With r2SCAN meta-GGA, we obtain for AlAsO₄ (aluminum arsenate) (P2/c) an As-site bond length averaged over the 6 nearest neighbours of 1.838 Å.